First-principles data

formula	space group	case	functional	average displacement of first-nearest-neighbor atoms away from the defect site [Å]	largest displacement magnitude among host-lattice atoms [Å]
orthorhombic ordered Sn0.1Si0.4Ge0.5	Imm2, no. 44	neutral Sn_Si (site 1 of 4), 30-atom simulation cell	PBEsol	0.167	0.183